compound; symmetry; system; method; electronic density of states near the Fermi level (within about 0.2 eV) [states/eV per atom]
(100) Ge2Hf3 surface; P4/mbm; 14.2 Å slab; rVV10; 0.812